Calculated properties

formula; symmetry; system; method; remark; result
orthorhombic TlCdBr3 (thallium cadmium bromide); Pnma; (010) face, d_slab = 8.2 Å; PBEsol; doubtful: a label or description may not fit the structure that was computed; ionization energy 6.58 eV
tetragonal BaRuRhP2 (barium ruthenium rhodium phosphide); I-4m2; -; r2SCAN; -; "lattice constant a 3.978 Å; lattice constant c 12.61 Å; density 6.715 g/cm³; mean distance to the nearest neighbour 2.544 Å; mean distance from Ru to its 4 nearest neighbours 2.325 Å"
orthorhombic BaSr2S3 (barium strontium sulfide); Immm; Sc_Sr, 1 out of 10; HSE06; -; "theoretical widest gap near the Fermi level 3.078 eV; theoretical gap between filled and empty levels 0.000 eV"
orthorhombic intermetallic TaRu6Ga5; Cmmm; (010) face, d_slab = 6.4 Å; PBEsol; -; work function 4.69 eV
hexagonal NbMoCN; P-6m2; -; r2SCAN; -; "lattice constant a 2.938 Å; lattice constant c 11.48 Å"
trigonal Ti6CoSe2 (titanium cobalt selenide); P31m; neutral V_Ti (11-fold site), 27-atom supercell, elemental reference states; PET-OMat-S (machine-learned potential); -; defect formation energy 1.59 eV
tetragonal intermetallic NbWMo6; P4/mmm; neutral W_Mo (site 1 of 3), 32-atom supercell, elemental reference states; PET-OMAD-S (machine-learned potential); -; defect formation energy -0.02 eV
4H-AgI; P63mc; sheet, 4 layers; HSE06+D3; -; cleavage energy 0.18 J/m2
rhombohedral ScGa3Al2N6 (scandium gallium aluminum nitride); R3; neutral V_Al (site 1 of 2), 48-atom host supercell; LDA; -; "net spin moment of the cell 3 μB; largest spin moment on one atom 0.640 μB"
beta-HfMo2O8; -; -; HSE06; -; "theoretical widest gap near the Fermi level 4.443 eV; theoretical gap between filled and empty levels 4.443 eV"
monoclinic VSnPtSe6 (vanadium tin platinum selenide); Cm; freestanding sheet, 2 monolayers; LDA; -; net moment 0.12 μB/atom
Sr2Rh4Sn3Sb; P-4m2; -; HISS; -; density of states within about 0.4 eV of the Fermi level 0.382 states/eV per atom
orthorhombic Ba2HgSb2 (barium mercury antimonide); Cmc2_1; (100) face, d_slab = 4.9 Å; HSEsol; -; electron affinity 1.47 eV
monoclinic PdSnSe3 (palladium tin selenide); P2_1/m; -; LDA; doubtful: it includes the strain energy of another functional's geometry; energy of formation -0.34 eV/atom
tetragonal WO3 (tungsten oxide); P-42_1m; Bi_W, doped with 25% bismuth; PBEsol; doubtful; "net spin moment of the cell 0.245 μB; largest spin moment on one atom 0.050 μB"
monoclinic intermetallic FePd4Pt4; C2/m; -; EAM (force field); -; volume 14.3 Å³/atom
tetragonal Pd5CuSe8 (palladium copper selenide); I-4m2; -; r2SCAN+SOC; -; density of states within about 0.4 eV of the Fermi level 0.472 states/eV per atom
akimotoite (MgSiO3); R-3; Ir substituting for Si, 1 in 14; r2SCAN; doubtful: the run may have ended in a false, metastable or unconverged electronic or spin state; substitution energy 7.62 eV
monoclinic Hf4AlGe7 (hafnium aluminum germanide); C2; Zn_Al, 1 out of 4; r2SCAN; -; substitution energy 0.36 eV
monoclinic Pb4SnSe4Te; Cm; neutral Pb_Se (site 2 of 4), 30-atom supercell, elemental reference states; r2SCAN; -; defect formation energy 3.08 eV
Sc5Bi4Te; I4/m; -; PET-MAD-S 1.6 (machine-learned potential); without LO-TO splitting; top optical phonon 181 cm-1
4Ha-TaSe2; -; Cl_Se (site 1 of 4), 1 out of 24; HSE06+D3(BJ); -; density of states within about 0.4 eV of the Fermi level 0.535 states/eV per atom
monoclinic Li2CaI4 (lithium calcium iodide); C2/m; (110) face, d_slab = 13.0 Å; HSE06; -; electron affinity 2.22 eV
orthorhombic CaCdOS; Pmm2; -; PBEsol; -; volume 17.9 Å³/atom